crystal  symmetry  case  method  calculated band gap [eV]
W2S3Se  P3m1  -  HSE06@PBE  1.28
NbTaSe₂Te₂  No. 187  -  r2SCAN  0.00
HfWMo₂N₄  No. 10  under biaxial strain of +1.5% in the (100) plane, other dimensions fixed  vdW-DF-cx  0.00
GaAl₃P₂As₂  No. 6  biaxially strained by -1% in the (001) plane  HSE06  2.05
ε-Ti2N  P42/mnm  +3% uniaxial strain along [100]  r2SCAN+rVV10  0.00
HfZrSiGeTe₈  -  two-dimensional (2D) nanosheet, uniaxial strain εxx = +2%, x ∥ shortest lattice vector  revPBE  0.88
CaPbTi2O6  Pmm2  -  mBJ  3.20
Ba₂S₃  No. 109  -  WC  1.43